{"formula": "diffusion of Re along the fcc Rh Σ5 (310)[001] symmetric tilt GB", "xc": "RPBE", "remark": "the same calculation in r2SCAN missed its lab check", "migration energy of the Re–vacancy pair on Rh sites along [001] [eV]": 1.19, "migration energy of the Re–vacancy pair on Rh sites along [1-30] [eV]": 1.25, "rhenium interstitial or interstitialcy migration barrier in the [001] direction [eV]": 0.37, "rhenium interstitial or interstitialcy migration barrier in the [1-30] direction [eV]": 0.78}
{"formula": "interfacial Ga in the Mo(110)/N-TiN(111) coincidence interface (N-terminated TiN)", "case": "substituting on the most compressed Mo site, one solute atom per 0.98 nm², matched at 14:13 surface cells, rotated by 0.8°, TiN strained by 0.2% and -2.7%", "xc": "r2SCAN", "remark": "not checked against measurements; an idealized interface, with no sites tried inside the TiN", "segregation energy relative to a substitutional site in bulk Mo (negative = favorable segregation) [eV]": 1.25}
{"formula": "h-BN", "sg": "P63/mmc", "case": "Si on B's site next to a vacancy of N, at the measured lattice, charge -2, atom: Si with 2 N at 1.93 to 1.96 Å and 3 B at 1.94 to 2.29 Å, part of the defect", "xc": "PBEsol ΔSCF on r2SCAN geometries", "remark": "such values missed their lab check; the frozen core may make Si's shifts 10 to 20% too large", "Si 2p BE shift referenced to the silicon-on-boron defect with charge +1 [eV]": -6.03}
{"formula": "4H-silicon carbide", "sg": "P63mc", "case": "Pt at the Si position, 4H polytype, charge +1, spin 1/2, on the hexagonal site of Si, about Cs symmetry, nucleus: Si with 4 C at 1.87 to 1.88 Å, 3.14 Å from the atom with the most spin, mean of 2 alike", "xc": "r2SCAN on HSE06 geometries", "net spin within the atom's Voronoi cell [electrons]": 0.020}
{"formula": "α-cristobalite SiO2(101) slab with single (Q3) silanols at a coverage of 4.9 nm⁻²", "case": "C atom (in C9H24N3O3Zr; bonded to 2 H, N and C; one of 2 alike) of the adsorbed product of the step O-Zr(NEtMe)3* + O3 → O-Zr(NEtMe)2(NMeCHMe-OOOH)* (earlier: Zr(NEtMe)4 binds at O-H and loses NEtMe as HNEtMe), coverage 0.61 per nm²", "xc": "r2SCAN on r2SCAN+rVV10 geometries", "remark": "the product may have lower forms", "ground-state QTAIM charge of C [e]": 0.39, "Bader charge of C with the core hole (hole charge included) [e]": -0.73, "adsorbate Bader electron gain in the core-hole state (overstates charge transfer)": 0.08, "spread of the C 1s initial-state shifts across like atoms (highest minus lowest) [eV]": 0.12}
{"formula": "O vacancy with added 2 H near the interface of SiO2 on Si0.75Ge0.25(001) strained to Si", "case": "0.3 Å into the Si0.75Ge0.25 from interface 1", "xc": "r2SCAN", "remark": "one site in one model; one charge is only metastable; the same calculation in HSE06 missed its lab check", "+2/0 trap level above the Si0.75Ge0.25 valence band edge [eV]": -1.02, "+1/0 trap level above the Si0.75Ge0.25 valence band edge [eV]": -2.28}
{"formula": "bulk MgO", "sg": "Fm-3m", "case": "etch reaction MgO(s) + 2 CH3SH(g) → Mg(SCH3)2(g) + H2O(g)", "xc": "r2SCAN+rVV10", "overall reaction energy, normalised to the number of atoms removed [eV]": 3.35}
{"formula": "bare Cu2O (111) substrate", "case": "F atom (bonded to 2 Cu of the surface) of reacted NF3 (split into NO (with O from the slab, with no bond to the surface) and 3 × F (on Cu)), coverage 0.81 per nm²", "xc": "HSE06 ΔSCF on r2SCAN+rVV10 geometries", "remark": "its lab check passed, but had no case like this; another termination may be more stable; the surface is metastable, as it has a lower form; includes a rearrangement of the slab; other products may be lower; less sure, as electrons probably drifted into a level that the hole pulls down", "F 1s core ionization energy (relative to the vacuum level of the surface with no adsorbate, calibrated using one experimental peak) [eV]": 687.68}